Calculated properties

Within DFT-r2SCAN, Li₂MgAg₄Zn [R-3m] (remark: doubtful: it includes the strain energy of another functional's geometry) is found to have a formation energy of -0.16 eV/atom. Within SevenNet-0 (machine-learned potential), NaNbO₂ [P6₃/mmc] is found to have a formation energy of -2.21 eV/atom.